Calculated properties

At the r2SCAN+rVV10 level, the reaction O-H* + SiH2(NEt2)2 → O-SiH(NEt2)2* + H2 (first ligand exchange) on amorphous SiO2 with 4.1 OH per nm² (1.45 nm² cell) (remark: not checked against measurements; one patch of a glass that a learned potential made) shows an adsorption energy before reaction (negative if bound) of -1.21 eV, a reaction energy (from the separated reactants to the separated products) of -2.00 eV, a reaction energy (from the separated reactants to the separated products, at the best site found) of -2.07 eV, a reaction energy (from the separated reactants to the adsorbed products, before desorption) of -2.06 eV and a desorption energy of the gaseous product of 0.06 eV.
At the r2SCAN+rVV10 level, the etch step (*Si)(*SiH)2SiH + HCl(g) → (*SiH)2SiHCl + *SiH (HCl breaking the Si-Si back bond) on H/Si(110) at a coverage of one H on every top-layer Si atom (simulation box with 1.25 nm² in-plane area) (remark: not checked against measurements) shows an adsorption energy before reaction (negative if bound) of -0.13 eV and a reaction energy (from the separated reactants to the product) of -0.40 eV.